DFT results

At the PBEsol level, KVBrCl5 (space group Imm2, #44) (remark: doubtful: the gap is so narrow that the bands may be inverted) shows a harmonic average of the effective mass of holes over crystal directions of 2.845 mₑ.
At the LDA level, Ba4Li3AgAs4 (space group Imm2) shows a harmonic average of the effective mass of holes over crystal directions of 0.238 mₑ.
According to r2SCAN+D3(BJ)-ATM, CdInPSe (space group R3m) has a harmonic average of the effective mass of holes over crystal directions of 0.185 mₑ.
According to r2SCAN+D3(BJ), InSb3STe5 (space group Pm, #6) (remark: doubtful: the gap is so narrow that the bands may be inverted) has a harmonic average of the effective mass of holes over crystal directions of 0.218 mₑ.
According to PBEsol, Cd2CuInS4 (space group I-42m, #121) (remark: doubtful: the gap is so narrow that the bands may be inverted) has a harmonic average of the effective mass of holes over crystal directions of 0.192 mₑ.
At the r²SCAN level, Cd3HgZn2Se6 (space group P3m1, #156) shows a harmonic average of the effective mass of holes over crystal directions of 0.254 mₑ.
According to TM, CsKLi2Te2 (space group P-3m1) has a harmonic average of the effective mass of holes over crystal directions of 0.732 mₑ.
According to PBEsol, RbYIn2F6 (space group R3) (remark: doubtful) has a harmonic average of the effective mass of holes over crystal directions of 2.866 mₑ.